DFT results

Mg2ZnP2 in P3m1, Zn on P's site, site 1a at 0 0 0.61 by HSE (remark: further charges may be stable) -> transition level above valence band (-1/-2) 1.38 eV, transition level below conduction band (-1/-2) 0.27 eV, transition level above valence band (-2/-3) 1.58 eV, transition level below conduction band (-2/-3) 0.07 eV
tricalcium aluminate in I4/mmm, N at the O position, site 4e at 0 0 0.3 by r²SCAN with HSE06 band edges -> unpaired electrons (charge +1) 0.00, unpaired electrons (charge 0) 1, unpaired electrons (charge -1) 0.00